Calculated properties

- adsorbate-free W(110), surface W atom (bonded to 10 W, and to Mo and Cl of the adsorbate; 0.1 Å below the adsorbate-free surface's top heavy atom) beside the adsorbed product of the step MoO2Cl2 → MoOCl2* + O*, coverage 0.88 per nm²: r2SCAN ΔSCF on r2SCAN+rVV10 geometries (remark: its lab check passed, but had no case like this; the product may have lower forms) core-level W 4f7/2 binding energy (from the Fermi level, calibrated to one measured line) 31.12 eV, core-level W 4f7/2 binding-energy shift (relative to the substrate's own line) -0.27 eV, initial-state part of the W 4f7/2 shift (relative to the substrate's own line) -0.23 eV, final-state (screening) part of the W 4f7/2 shift (relative to the substrate's own line) -0.04 eV